Computed values

When the elementary step NHNH* → 2NH* on the Cu(111) surface is calculated with optB88-vdW//rev-vdW-DF2 (remark: not checked against measurements), the reaction energy (each species adsorbed separately) is -0.95 eV.
We ran r2SCAN+rVV10 on the etch step *YF3 + HCl(g) → *YF3-Cl + H (on 1 O) (HCl splitting its H-Cl bond) on fluorinated Y2O3(111) surface of the bixbyite phase at a F coverage of 9.3 nm⁻² (1.94 nm² cell) (remark: not checked against measurements; the surface has many forms, and lower ones may exist) and found that its reaction energy (from the separated reactants to the product) is -1.61 eV.